compound  symmetry  system  theory  lowest optical phonon frequency at Γ (imaginary shown as negative) [cm^-1]
PdPt₂TeS₄Se  P1, no. 1  -  r²SCAN+D3(BJ)  106.0
HgPbF6  R-3  on the lattice of HgSnF6  r2SCAN  61.78
Ca₂HfZrSbP₃  Pm, no. 6  -  PET-MAD-S 1.6 (machine-learned potential)  69.28
KSmSe₂  R-3m, no. 166  -  CHGNet 0.3.0 (machine-learned potential)  61.50
MgAg₂SnSe₄  I-42m, no. 121  -  HSEsol  37.87
La₂ZrN₃  P-3m1, no. 164  -  PET-OMAD-S (machine-learned potential)  59.50
Sc₄Pd₃PtBi₄  P-43m, no. 215  -  r2SCAN  70.37
MgBeGeSiAs₄  I-4, no. 82  on the lattice of MnBeGeSiAs4  SevenNet-0 (machine-learned potential)  60.60